DFT results

Ce-doped rutile TiO2 (1 Ce replacing Ti in 16 formula units), fully relaxed to zero stress, Cm by HSE06 on r2SCAN+rVV10 geometries (remark: not checked against measurements; the rutile cell can't hold a distortion that may lower it) -> theoretical bandgap energy 3.50 eV
(Mg, Hf) co-doped layered hexagonal AlN with 8.33% Mg and 8.33% Hf on the cation sites, layers held flat, epitaxially strained to the (0001) plane of the wurtzite phase at 0% biaxial strain, single Al40Mg4Hf4N48 SQS by HSE06 on r2SCAN+rVV10 geometries (remark: this method missed its lab check) -> theoretical bandgap energy (counting any defect levels) 3.07 eV
Pb-doped BaTiO3 perovskite (4 Pb replacing Ba per 8 f.u.), single SQS, zero stress, space group P42mc by DFT-LDA (remark: not checked against measurements) -> theoretical bandgap energy 1.73 eV
(110) superlattice composed of the perovskites SrTiO3 and SrZrO3, alternating 1 and 3 cation planes, zero stress, space group P21 by HSE06 on r2SCAN+rVV10 geometries (remark: not checked against measurements) -> theoretical bandgap energy 4.77 eV